Compound, Space group, Method, Volume per atom [Å^3/atom]
cubic Cs2CuFeF6, "Fm-3m, cubic", r2SCAN+U, 15.8
triclinic (POCl3)(Cl2), "P1, triclinic", r2SCAN+D4, 29.0